Calculations on the band of the rock of CH3 bonded to C (mixed with the rock of CH2 bonded to C and O; the highest in wavenumber of 3 such; 3 modes per cell) at the reacting site after the step O-H* + Hf(OEt)4 → O-Hf(OEt)3* + EtOH on (101)-oriented alpha-cristobalite SiO₂ with 4.9 Q3 Si-OH surface sites per nm² (cell area 1.6 nm²) with PBEsol (remark: not checked against measurements; the product may have lower forms) yield an I_IR per cell (E ⊥ surface) of 16 km/mol. With rev-vdW-DF2, we obtain for the band of the rock of GeH2 bonded to two Ge (mixed with the wag of H bonded to Ge and Si; one mode per cell) at the reacting site after the step Ge2H6(g) → Ge2H5* + H* (at the two atoms of one dimer (bare Ge and bare Ge)) on bare Si(001) slab with the (2×1) reconstruction (cell area 2.4 nm²) (remark: not checked against measurements; the product may have lower forms) an I_IR per cell (E ⊥ surface) of 0.8 km/mol.